{"compound": "CaSnSiO5", "space_group": "C2/c", "system": "(11-2) surface, ending in O over O and O, from the bulk band edges", "method": "DFT (r2SCAN)", "electron affinity [eV]": 4.34}
{"compound": "Na6MgS4", "space_group": "P63mc", "system": "P on S's site, site 2b at 1/3 2/3 0.06", "method": "r2SCAN with HSE06 band edges", "transition level above valence band (+3/+2) [eV]": 0.70, "transition level below conduction band (+3/+2) [eV]": 2.85, "transition level above valence band (+2/+1) [eV]": 0.73, "transition level below conduction band (+2/+1) [eV]": 2.83, "transition level above valence band (+1/0) [eV]": 1.03, "transition level below conduction band (+1/0) [eV]": 2.53}
{"compound": "V2Bi4O11", "space_group": "Cm", "system": "oxygen-site fluorine (F_O), site multiplicity 4, Wyckoff letter b, coordinates 0.32, 0.25, 0.71", "method": "r2SCAN with HSE06 band edges", "remark": "further charges may be stable; The perfect crystal gains by a distortion that a defect or a carrier set off in another calculation, so it is probably unstable at 0 K, and these numbers are for the undistorted form", "transition level above valence band (+1/0) [eV]": 2.70, "transition level below conduction band (+1/0) [eV]": 0.99}
{"compound": "ordered Mg0.25Cd0.75Se", "space_group": "P-43m", "system": "hydrogen interstitial (H_i)", "method": "r2SCAN+rVV10 with HSE06 band edges", "transition level above valence band (+1/-1) [eV]": 1.64, "transition level below conduction band (+1/-1) [eV]": 0.40}
{"compound": "dehydroxylated pyrophyllite (Al2Si4O11)", "space_group": "P-1", "system": "interstitial H", "method": "r2SCAN+rVV10 with HSE06 band edges", "transition level above valence band (+1/-1) [eV]": 3.81, "transition level below conduction band (+1/-1) [eV]": 2.30}
{"compound": "NiPt3", "space_group": "P4/mmm", "system": "(100) surface, ending in half a plane of NiPt over 2 Pt", "method": "DFT (r2SCAN)", "work function [eV]": 5.09}
{"compound": "CrAuS2", "space_group": "R-3m", "system": "(01-15) facet, outermost layer half a layer of Au, subsurface S", "method": "DFT (r2SCAN)", "moment within spheres of topmost atoms (Cr) [μB]": 2.71}
{"compound": "PbFCl-type NdSF", "system": "antisite sulfur on the fluorine sublattice (S_F)", "method": "r2SCAN with HSE06 band edges", "remark": "further charges may be stable; 4f levels left out", "transition level above valence band (+1/-1) [eV]": 0.93, "transition level below conduction band (+1/-1) [eV]": 1.22}
{"compound": "In4Ag4Sr3", "space_group": "Immm", "system": "(001) facet, outermost layer half a layer of SrAg2, subsurface Sr", "method": "DFT (r2SCAN)", "outer atoms move out from slab middle (Ag) [Å]": -0.16, "outer atoms move out from slab middle (Sr) [Å]": -0.49}
{"compound": "NbP", "space_group": "I4_1md", "system": "dilute phosphorus-site nitrogen (N_P)", "method": "DFT (r2SCAN)", "heat of solution at saturation [eV]": 1.82, "change of volume [Å³ per solute atom]": -10.1}
{"compound": "SrNi4O8", "space_group": "R-3m", "system": "neutral Ni vacancy, site 9d at 0.5 0 0.5, Ni-rich", "method": "r2SCAN+U", "change of net moment [μB]": 0.0}
{"compound": "cubic SnBaO3", "system": "self-localized hole", "method": "DFT (r2SCAN)", "trapping energy [eV]": 0.23, "level above valence band [eV]": 0.97, "distortion energy [eV]": 0.74}
{"compound": "cubic Y2O3", "system": "hydrogen interstitial (H_i), under the most favorable growth conditions for the defect", "method": "r2SCAN with HSE06 band edges", "formation energy with Fermi level in mid gap [eV]": 0.86}
{"compound": "In2Ba2O5", "space_group": "Ima2", "system": "neutral barium vacancy (V_Ba), Ba-rich limit", "method": "DFT (r2SCAN)", "defect formation energy [eV]": 8.14}
{"compound": "Ba2P7Br", "space_group": "P2_1/m", "system": "(010) facet, outermost layer half a layer of P, subsurface P, Ba2P3Br, P, 2 P and P, from the bulk band edges", "method": "hybrid DFT (HSE06)", "electron affinity [eV]": 2.98}
{"compound": "SnSr2", "space_group": "Pnma", "system": "tin-site nitrogen (N_Sn)", "method": "r2SCAN with HSE06 band edges", "transition level above valence band (+1/0) [eV]": 0.34, "transition level below conduction band (+1/0) [eV]": 0.26}
{"compound": "Hg2GeO4", "space_group": "Fddd", "system": "mercury vacancy (V_Hg)", "method": "r2SCAN+rVV10 with HSE06 band edges", "remark": "further charges may be stable", "unpaired electrons (charge 0)": 0.00, "unpaired electrons (charge -1)": 1, "unpaired electrons (charge -2)": 0.00}
{"compound": "SnCdAg2Se3S", "space_group": "Cm", "method": "r2SCAN+rVV10", "energy of formation [eV/atom]": -0.39}
{"compound": "alpha-AlAgO2", "system": "(01-15) facet, outermost layer half a layer of Ag, subsurface O", "method": "DFT (r2SCAN)", "calculated gap at face [eV]": 1.42}
{"compound": "V5La4Si4O22", "space_group": "C2/m", "system": "(010) facet, outermost layer half a layer of V2O12, subsurface La4V3Si4O10", "method": "DFT (r2SCAN)", "outer atoms move out from slab middle (V) [Å]": 0.21}
{"compound": "monoclinic ZrO2", "system": "vacancy-mediated gallium diffusion on the zirconium sublattice, q=-5", "method": "DFT (r2SCAN)", "remark": "The guest and the vacancy have formal charges of one sign, so they may repel, and be kept together only by the definition", "migration barrier (along [0 1 0]) [eV]": 2.51, "top of the highest hop in which the guest moves [eV]": 1.35, "upper bound on the migration barrier (within the (1 0 0) plane) [eV]": 2.71, "upper bound on the migration barrier (in all three dimensions) [eV]": 3.02}
{"compound": "RhSi3P3", "space_group": "P21", "system": "(100) surface, ending in Si2P over P, from the bulk band edges", "method": "hybrid DFT (HSE06)", "ionization energy [eV]": 5.85}
{"compound": "wurtzite AlN", "system": "Zn_i migration, q=0", "method": "RPA+ on HSE06's orbitals", "remark": "this method missed its lab check", "migration barrier (within the (0 0 1) plane) [eV]": 0.47}
{"compound": "Y3ONS2", "space_group": "C2/m", "system": "N on S's site, site 4i at 0.22 0 0.15", "method": "hybrid DFT (HSE06)", "transition level above valence band (0/-1) [eV]": 0.90, "transition level below conduction band (0/-1) [eV]": 2.33}